DFT results

formula  symmetry  case  method  result
HfWTc₂  Fm-3m  -  r2SCAN  ΔH_f -0.38 eV atom⁻¹
Li₂MnF₄  Cmmm  -  r2SCAN+U  density 3.11 g/cm³; decomposition energy ΔE_d (compound minus competing phases) 129 meV per atom
PaTiTc₂  Fm-3m  -  r2SCAN  ΔH_f -0.36 eV atom⁻¹
alpha-PbO2-type tin(IV) oxide  -  gap: HSE06, wavelength: 589, thickness: 500  r2SCAN with independent particles and HSE06's gap, at 589 nm  real part of the refractive index at 589 nm (provided the direct gap exceeds the photon energy) 2.00; birefringence Δn at 589 nm for a photon energy below the direct gap 0.032